Computed values

optB88-vdW//r2SCAN+rVV10 run on amorphous SiO2 with 4.1 OH per nm², ethanol adsorbed, 1.45 nm² cell (remark: not checked against measurements; one patch of a glass that a learned potential made; the slab has a lower form) finished: energy of molecular adsorption, with negative values meaning bound = -1.11 eV